Simulation summary

A surface Mo atom (bonded to 10 Mo, and to 2 Si of the adsorbate; 0.2 Å above the adsorbate-free surface's top heavy atom) beside the adsorbed product of the step Si2H6 → SiH3* + SiH3* on uncovered (110) face of molybdenum (coverage = 0.89/nm2) was studied in r2SCAN ΔSCF on r2SCAN+rVV10 geometries (remark: its lab check passed, but had no case like this; the product may have lower forms), where its core-level Mo 3d5/2 binding energy (from the Fermi level, calibrated to one measured line) equals 227.73 eV, its core-level Mo 3d5/2 binding-energy shift (relative to the substrate's own line) equals -0.17 eV, its initial-state part of the Mo 3d5/2 shift (relative to the substrate's own line) equals -0.15 eV and its final-state (screening) part of the Mo 3d5/2 shift (relative to the substrate's own line) equals -0.02 eV.